Simulation summary

| Compound | Space group | Theory | Result | expt. |
|---|---|---|---|---|
| SrCaMgSi2O7 | P21 | r2SCAN | density 3.34 g/cc; ΔE vs. competing phases 11 meV atom⁻¹; cohesive energy of the solid 6.13 eV atom⁻¹ | - |
| clinocervantite (O$_2$Sb) | - | r2SCAN | density 6.61 g/cc; ΔE vs. competing phases -85 meV atom⁻¹; cohesive energy of the solid 4.24 eV atom⁻¹ | O2Sb (orthorhombic, Pna21): density 6.64 g/cm³ (298 K); O2Sb (phase not stated): cohesive energy 4.1853 eV per atom (0 K) |
| lithium manganese oxide (Li$_2$Mn$_3$O$_7$) | P$\bar{1}$ | PBEsol+DMFT at 600 K, paramagnetic | highest DMFT-calculated instantaneous local moment along the quantization axis 3.14 μ_B; max. long-lived local moment m$_z$ (DMFT, PM phase) 2.94 μ_B; DMFT bandgap E$_g$ in the PM phase 2.1 eV | - |
| Fe$_2$Ni$_5$Al intermetallic | P4/mmm | PBEsol with spin-orbit coupling, self-consistent | magnetic anisotropy constant K (PBEsol, self-consistent) -0.50 MJ/m³; MAE per magnetic atom (PBEsol, self-consistent) -0.046 meV | - |